clean InP(110) slab, surface In atom (bonded to 3 P, and to O of the adsorbate; 0.5 Å below the adsorbate-free surface's top heavy atom; one of 2 alike) beside intact adsorbed MoO2Cl2, surface concentration Γ = 0.68 nm⁻²; r2SCAN on r2SCAN+rVV10 geometries; In Bader charge (ground state): 1.00 e; Q_Bader of In (final state, incl. core-hole charge): 1.17 e
Nb2N (P-31m), added In atom, having taken the site of one N, which it pushed off; DFT (r2SCAN); net Bader charge of indium: -0.86 e; local magnetic moment on In: 0 Bohr magnetons; V_rel: 28.1 Å³; closest In-Nb contact: 2.49 Å; closest In-N contact: 3.06 Å
a-InGaZnO4 (6.9 OH/nm²), surface In atom (bonded to 4 O; 4.3 Å below the adsorbate-free surface's top heavy atom) beside the adsorbed product of the step O-H* + O-AlMe(OiPr)* → (O)2Al(OiPr)* + CH4 (earlier: AlMe2(OiPr) monomer binds at O-H and loses Me as CH4), surface concentration Γ = 0.86 nm⁻²; r2SCAN on r2SCAN+rVV10 geometries (remark: one small patch, and a learned potential made the glass; the surface is metastable, as it has a lower form; the product may have lower forms); In Bader charge (ground state): 1.86 e; Q_Bader of In (final state, incl. core-hole charge): 2.28 e
hydroxylated wurtzite ZnO(0001) (5.6 bridging OH/nm²), In atom (in C5H13InNO; bonded to C and O, and to 2 O of the surface) of the adsorbed product of the step O-InMe(dmp)* + H2O → O-In(OH)(dmp)* + CH4 (earlier: InMe2(dmp) binds at O-H and loses Me as CH4; dmp = 3-dimethylaminopropyl), surface concentration Γ = 0.92 nm⁻²; r2SCAN on r2SCAN+rVV10 geometries (remark: the slab has an unscreened polarization field; the product may have lower forms); In Bader charge (ground state): 1.63 e; Q_Bader of In (final state, incl. core-hole charge): 2.01 e; change in adsorbate Bader electron population from the ground state to the core-hole state (overestimates electron transfer): 0.31